DFT results

intermetallic SrPtCuZn (space group R3m, No. 160) by DFT-PBEsol => lowest Γ-point phonon frequency excluding acoustic modes (imaginary reported as negative) 69.86 1/cm, basal-plane resistivity due to electron-phonon scattering at 300 K 9.768 μΩ-cm, ρph(300 K) along c 46.90 μΩ-cm, electron-phonon coupling parameter 0.278, electron MFP at 300 K 12.49 nm
ScBiO4 (scandium bismuth oxide) (space group Cmmm, No. 65) by DFT-PBEsol => elastic Debye temperature θD 462.8 K
Cu2SiS2Te (space group Imm2), at 12 GPa by DFT (r2SCAN) (remark: without LO-TO splitting) => ω_max(Γ) 590 1/cm
RbSrCaO6I (space group R3, No. 146) by revM11 => theoretical bandgap 9.96 eV
intermetallic TiZrNi2 (space group Amm2, No. 38), using the ScZrNi2 cell parameters by HSEsol+SOC => density of electronic states g(E) within roughly 0.2 eV on either side of the Fermi level 0.684 states/eV per atom, mean carrier speed at the Fermi energy 3.129 10⁵ m/s
LuTeCl (space group P4/nmm) by DFT (r2SCAN) => V/N 24.4 Å3/atom
MoSbBi (space group I4/mmm, No. 139), under biaxial strain of +1.5% in the (001) plane by rVV10 => strain energy 3.552 meV per atom, average in-plane stress (tensile positive) 1.475 GPa
CsCuCl2 (cesium copper chloride) (space group R-3m, No. 166) by hybrid DFT (HSE06) => volumetric mass density 2.355 g/cm3, mean nearest-neighbour distance 2.458 Å, a 5.441 Å, cell length c 22.06 Å, avg. NN distance at the Cu site (2 neighbors) 2.107 Å
SrGe2Br6 (space group C2/m) by r2SCAN+rVV10 => formation energy per atom -1.35 eV/atom
Sn5PbSiO8 (space group Imm2, No. 44) by MACE-MPA-0+D3(BJ) (machine-learned potential) => polycrystalline shear modulus in the Voigt-Reuss-Hill approximation 10.77 GPa, E_Hill 28.81 GPa, frequency of the highest optical mode at Γ in the computed cell 795.4 1/cm, isotropic Poisson ratio (VRH) 0.337, longitudinal acoustic velocity (polycrystalline average) 2.759 km s⁻¹, isotropic aggregate VS 1.367 km s⁻¹
intermetallic ScNbRuFe (space group F-43m, No. 216) by MACE-MPA-0 (machine-learned potential) => formation energy per atom -0.30 eV/atom
Y2HfZrN2O4 (space group C2), on the lattice of La2HfZrN2O4 by DD-RSH-CAM+SOC => theoretical minimum direct band gap 4.516 eV